| Crystal | System | Theory | Remark | kt² [%] |
|---|---|---|---|---|
| wurtzite Al0.67Sc0.33N with Ca on 4.17% of the cation sites and Ti on 4.17% of the cation sites | stress-free, one quasi-random Al28Sc16Ti2Ca2N48 cell | r²SCAN | the same calculation in r2SCAN+rVV10 missed its lab check | 20.6 |
| wurtzite-structure AlN containing 12.5 at.% beryllium and 12.5 at.% zirconium relative to total cations | stress-free, one quasi-random Al36Be6Zr6N48 cell | r²SCAN | the same calculation in r2SCAN+rVV10 missed its lab check; linear only in small fields; linear only in small strains; functionals disagree widely | 5.3 |